Simulation summary

r2SCAN meta-GGA gives Mn₂MgSr₂P₂O₂ (R3̄m, #166) a formation energy of -1.6 eV/atom.

r²SCAN+D3 predicts that H₆Si₂O (P2₁, #4) has a formation energy of -0.5 eV/atom.

r²SCAN+U predicts that U₈O₁₉ (P6₃/mcm, #193) has a largest atomic moment of 1.70 μB, a magnetisation of 0.00 T and a lead of parallel spins over the best other order of -3 meV per magnetic atom.

PBEsol+DMFT at 1200 K with a fixed double counting, paramagnetic predicts that YCo5 (P6/mmm) (double counting: fixed, kelvin: 1200) has a paramagnet's gap by DMFT of 0.0 eV, a mass enhancement by DMFT of 2.04, an electronic heat capacity coefficient γ by DMFT, per formula unit of 79.9 mJ/(mol K²), a paramagnet's largest lasting local moment along one axis by DMFT of 0.97 μB and a largest instantaneous local moment along one axis by DMFT of 1.61 μB.

r²SCAN+U+rVV10 gives vanadium trichloride (Fddd, #70) a spin polarisation of a current along its best direction of 0.0 %, a largest altermagnetic splitting of 0.00 eV, a mean altermagnetic splitting of 0.000 eV and a lead of the best altermagnetic order over the best other of -1.4 meV per magnetic atom.

PBE0 gives Mo₃Cr₈Li₅O₁₉ (P1, #1) a volume of 10 Å³/atom.

r²SCAN+rVV10 predicts that HgBiOS (C2/m, #12) has a magnetic moment of 0.0 μB/atom.

HSE06 hybrid DFT gives lutetium scandium oxide (Cmcm, #63) a magnetic moment of 0.0 μB/atom.

r²SCAN+rVV10 predicts that Sn₂Tl₂S₃ (C2/c, #15) has a magnetic moment of 0.0 μB/atom.

DFT (PBE) predicts that spinel cadmium manganite has a largest atomic moment of 3.11 μB, a magnetisation of 0.00 T and a lead of parallel spins over the best other order of -95 meV per magnetic atom.

an optimally tuned hybrid (PBE-based, with a spin-orbit correction) predicts that Hf2As4O13F2 (C2) has a calculated excess of the least direct gap over the band gap, by the optimally tuned hybrid of 0.02 eV.

r2SCAN meta-GGA predicts that GaLiK₂N₂ (Ibam, #72) has a magnetic moment of 0.0 μB/atom.

r2SCAN meta-GGA gives In₂AgLiTe₄ (P222₁, #17) a formation energy of -0.6 eV/atom.

DFT (PBE) gives Ir₄Os₂Ta₅Ge₅ (I4̄, #82) a magnetic moment of 0.0 μB/atom.

r²SCAN+D4 gives NbI₂Cl (P1̄, #2) a density of 5.17 g/cm³.

r²SCAN+rVV10 gives BiYSe₃ (Pnma, #62) a cohesive energy of 4.26 eV/atom.